When In2GaAlS6 (space group R3) (R3 order with 62% unlike pairs) is calculated with PET-OMAD-S (machine-learned potential), the total energy with respect to the R3 configuration with 25% unlike-atom pairs is 15.20 meV atom⁻¹.

When Mg2GeSiO6 (space group R3) (R3 order with 75% unlike pairs) is calculated with MACE-MPA-0 (machine-learned potential), the total energy with respect to the R3 configuration with 25% unlike-atom pairs is 83.06 meV atom⁻¹.

We ran SevenNet-l3i5 (machine-learned potential) on InGaAl2O6 (space group R3) (R3 order with 62% unlike pairs) and found that its total energy with respect to the R3 configuration with 25% unlike-atom pairs is 9.209 meV atom⁻¹.